First-principles data

PBEsol on r2SCAN+rVV10 geometries gives a vacuum-separated Hf0.5Zr0.5O2 (011) slab containing 8 cation planes and constructed from the non-centrosymmetric orthorhombic structure (space group Pca2_1) (polar axis c, Hf and Zr in alternate planes, at -1.5% biaxial strain, with 1 × (OH⁻ added on the positive face and H⁺ added on the negative face) per 36 Å² cell) (remark: not checked against measurements; sensitive to the arrangement of H) a vacuum level at the polarization's positive face minus that at its negative face of 0.80 eV.